Calculated properties

orthorhombic W₄Ir₂PtAg (Pmm2), -0.5% (001) biaxial strain / vdW-DF-cx / computed band gap 0.00 eV